{"formula": "short-circuited TiB2(0001)/ZrO2(001)/TiB2(0001) capacitor with a polar Pca2_1 film and B-terminated electrodes", "case": "tFE = 8 cation layers, TiB2 (AlB2 type) strained to the FE, abrupt interfaces, single domain, P referenced to Fm-3m fluorite", "xc": "TASK on r2SCAN+rVV10 geometries", "remark": "not checked against measurements", "out-of-plane electric field in the film (negative if it opposes the polarization) [MV/cm]": 4.3}
{"formula": "aqueous Zr-O scission with HF as the etching species (Zr(OH)3-OZr(OH)3 cluster for ZrO2)", "case": "microsolvated by 2 extra waters, 1 mol/L etchant, metal binds the entering ligand first", "xc": "LC-ωPBE-D3(BJ)/SMD//B3LYP-D4", "remark": "this method missed its lab check; the change with temperature is unreliable; the metal has fewer neighbors than in many solids, so may react far more easily than its film; the metal may hold too few waters; ωB97M-V's barriers on metals are below measured ones; forms with a further bridge, which can be much lower, were left out", "log10 of the Eyring rate per bond in s⁻¹ (80 °C, 1 mol/L of etchant)": 5.3}
{"formula": "SF6 on the clean wurtzite ZnO(10-10) surface", "case": "intact molecule, surface coverage 0.75 nm^-2", "xc": "ωB97M-V//r2SCAN+rVV10", "remark": "not checked against measurements", "adsorption energy (negative if bound) [eV]": -0.34}
{"formula": "amorphous indium-gallium oxide (1:1 In:Ga)", "case": "metal with a share of the trapped electrons at interstitial H (charge -1; with two electrons trapped on metals)", "xc": "r2SCAN", "remark": "such values missed their lab check, which had only other elements; a learned potential made the glass; some sites may ionize in a larger cell; some sites aren't minima in HSE06; most sites include a lasting rearrangement of the glass; most sites are probably less stable than at charge +1", "size of the quadrupole coupling C_Q of ¹¹⁵In (mean over the 11 sites where it's bonded to 5 O) [MHz]": 267}
{"formula": "(101) surface of α-cristobalite SiO2 with 4.9 Q³ silanols per nm²", "case": "reaction O-H* + Al(NMe2)3 → O-Al(NMe2)2* + HNMe2 (first ligand exchange), slab area 1.63 nm² per cell", "xc": "HSE06-D3(BJ)//r2SCAN+rVV10", "remark": "not checked against measurements", "adsorption energy before reaction (negative if bound) [eV]": -1.59, "reaction energy (from the separated reactants to the separated products) [eV]": -1.41, "reaction energy (from the separated reactants to the separated products, at the best site found) [eV]": -2.13, "reaction energy (from the separated reactants to the adsorbed products, before desorption) [eV]": -3.19, "desorption energy of the gaseous product [eV]": 1.78}
{"formula": "tetragonal MoSi2 (molybdenum disilicide)", "sg": "I4/mmm", "case": "cleavage fracture on a (001) plane decorated with Pd_Mo substitutional defects, C11b structure, 2.44 Pd per nm² or 1 per 4 primitive cells of the plane, charge-neutral cell, cleaved between atomic planes 1.33 Å apart, Si-terminated on both sides", "xc": "r2SCAN+rVV10 on r2SCAN geometries", "remark": "not checked against measurements; may depend on the slab's thickness", "change in the relaxed work of separation per Pd atom (its segregation energy from the crystal to the new surface, negative if it embrittles) [eV]": -2.02, "relative change in the relaxed work of separation (from the pure crystal's) [%]": -14.4, "relaxed work of separation (both faces together) [J/m²]": 4.69}
{"formula": "H_O (one H on an O site) in amorphous In-Hf-Zn oxide with In:Hf:Zn = 3:1:2", "case": "averaged over sites", "xc": "r2SCAN", "remark": "a learned potential made the glass; not checked against measurements; leaves out levels buried in the valence band, so may be too shallow; some of its traps are shallow in r2SCAN, and may ionise in a larger cell", "filled Kohn-Sham defect level relative to the conduction band minimum (charge -1) [eV]": -0.64}
{"formula": "diamond cubic Si", "sg": "Fd-3m", "case": "Zn on Si's site next to interstitial Cr, charge -1, spin 5/2, about C3v symmetry, nucleus: Zn with 4 Si at 2.28 to 2.45 Å and 1 Cr at 2.48 Å, part of the defect, 2.48 Å from the atom with the most spin", "xc": "DD-PBE0 on HSE06 geometries", "quadrupole coupling eQVzz/h of ⁶⁷Zn [MHz]": -26.2, "net spin on the atom (in its Voronoi cell) [electrons]": 0.057}